First-principles data

DFT-r2SCAN predicts that O at an interstitial site (O_i) in 4H-carborundum in P6_3mc, no. 186 (most favourable atomic arrangement for each defect charge) (remark: not checked against measurements) has an Ω_rel at q = 0 of 10.0 Å3, a slope of the defect formation energy versus biaxial strain in the (001) plane (tensile positive) for charge state 0 of -53 meV/%, a rate of change of the formation energy with uniaxial-stress tensile strain along [100], q = 0, lowest value over orientations of -37 meV/% and a strain sensitivity of the defect formation energy under [100] uniaxial tensile stress, signed maximum over orientations (q = 0) of 10 meV/%.
DFT-HSE06 predicts that Re replacing Zr (ReZr) in baddeleyite (zirconium(IV) oxide) (most favourable atomic arrangement for each defect charge) (remark: not checked against measurements) has a ΔV_rel (q = +2, EF = EV) of -5.1 Å3 and a ΔV_rel (q = +2, EF = EC) of -6.3 Å3.
DFT-PBEsol gives a defect pair of P replacing Si and a Si vacancy (PSi–VSi) in C54-titanium disilicide (lowest-energy state along the hop path) (remark: a rival form or path lies close; not checked against measurements) a V_rel of -3.3 Å3.
DFT-HSE06 predicts that Sn at an interstitial site (Sn_i) in tetragonal hafnium(IV) silicate (HfSiO4) in I4_1/amd, no. 141 (lowest-energy state along the hop path) (remark: a rival form or path lies close; not checked against measurements) has a ΔV_rel (q = +4, EF = EV) of 19.2 Å3 and a ΔV_rel (q = +4, EF = EC) of 35.0 Å3.
DFT-PBEsol gives a defect pair of In replacing Co and a Co vacancy (InCo–VCo) in fluorite-type cobalt disilicide in Fm-3m, no. 225 (lowest-energy state along the hop path) (remark: not checked against measurements) a V_rel of 11.8 Å3.
DD-r2SCAN gives an Al vacancy (VAl) in wurtzite aluminium nitride (most favourable atomic arrangement for each defect charge) (remark: not checked against measurements) a ΔV_rel (q = -2, EF = EV) of 5.6 Å3, a ΔV_rel (q = -2, EF = EC) of -8.4 Å3, a gradient of formation energy against tensile biaxial strain, (001) plane, charge -2, p-type limit (EF at VBM) of -350 meV/%, a strain sensitivity of the defect formation energy under [100] uniaxial tensile stress, signed minimum over orientations (q = -2, Fermi level at VBM) of -143 meV/% and a max. dE_f/dε over orientations (uniaxial stress ∥ [100], tensile ε > 0, q = -2, EF = E_VBM) of -116 meV/%.
r2SCAN (VASP) gives Cd on Al's site at the coherent twin boundary on (111) in Al in Fm-3m a V_rel (far from the fault) of 7.0 Å3.
RPBE predicts that Y replacing Sc (YSc) in L12 scandium trialuminide in Pm-3m, no. 221 (remark: not checked against measurements) has a V_rel of 8.2 Å3, a slope of the defect formation energy versus biaxial strain in the (001) plane (tensile positive) of -67 meV/% and a strain coefficient of the formation energy for uniaxial stress along [100], tension positive of -27 meV/%.
RPBE gives Rh on Al's site in B2 RuAl in Pm-3m (remark: not checked against measurements) a V_rel of 2.0 Å3, a slope of the defect formation energy versus biaxial strain in the (001) plane (tensile positive) of -26 meV/% and a strain coefficient of the formation energy for uniaxial stress along [100], tension positive of -9 meV/%.
RPBE predicts that Zn at a substitutional site (ZnCu) in fcc copper (remark: the same calculation in PBEsol missed its lab check) has a V_rel of 2.1 Å3, a slope of the defect formation energy versus biaxial strain in the (111) plane (tensile positive) of -22 meV/% and a strain coefficient of the formation energy for uniaxial stress along [100], tension positive of -3 meV/%.
DFT-HSE06 predicts that O at an interstitial site (O_i) in cubic diamond (carbon) (lowest-energy state along the hop path) (remark: the same calculation in r2SCAN missed its lab check) has an Ω_rel at q = 0 of 9.6 Å3.
DFT-PBEsol predicts that Fe at an interstitial site (Fe_i) in monoclinic indium gallium zinc oxide (InGaZnO4) in P2/m, no. 10 (ordered-cation model, at the energy minimum of the migration pathway) (remark: not checked against measurements) has a ΔV_rel (q = +3, EF = EV) of 24.1 Å3 and a ΔV_rel (q = +3, EF = EC) of 34.1 Å3.
DFT-HSE06 predicts that Al replacing Ge (AlGe) in α-quartz germanium(IV) oxide in P3_121, no. 152 (most favourable atomic arrangement for each defect charge) (remark: not checked against measurements) has a ΔV_rel (q = +1, EF = EV) of 4.2 Å3 and a ΔV_rel (q = +1, EF = EC) of 13.1 Å3.
DFT-HSE06 gives a defect pair of Al replacing Ga and F at an interstitial site (Al_Ga–F_i) in wurtzite gallium mononitride in P6_3mc, no. 186 (most favourable atomic arrangement for each defect charge) (remark: not checked against measurements) a ΔV_rel (q = +1, EF = EV) of 9.3 Å3, a ΔV_rel (q = +1, EF = EC) of 15.4 Å3, a gradient of formation energy against tensile biaxial strain, (001) plane, charge +1, p-type limit (EF at VBM) of -71 meV/%, a strain sensitivity of the defect formation energy under [100] uniaxial tensile stress, signed minimum over orientations (q = +1, Fermi level at VBM) of -29 meV/% and a max. dE_f/dε over orientations (uniaxial stress ∥ [100], tensile ε > 0, q = +1, EF = E_VBM) of -14 meV/%.
DFT-HSE06 predicts that interstitial Ti in diamond cubic Si in Fd-3m (in its lowest form at each charge) has a ΔV_rel (q = +1, EF = EV) of 8.8 Å3, a ΔV_rel (q = +1, EF = EC) of 6.0 Å3, a gradient of formation energy against tensile biaxial strain, (001) plane, charge +1, p-type limit (EF at VBM) of -68 meV/% and a dE^f/dε under [110] uniaxial tension, charge state +1, EF = EV of -32 meV/%.
DFT-PBEsol predicts that off-center F_Pt in orthorhombic platinum monosilicide (PtSi) in Pnma, no. 62 (remark: the crystal distorts easily, so it may depend on the cell) has a defect relaxation volume (192-site supercell) of 0.4 Å3, a shortest defect–Si distance of 1.82 Å, a distance of the F defect atom from the centre of its site of 1.08 Å and a Bader net charge of the fluorine atom forming the defect of -0.97 e.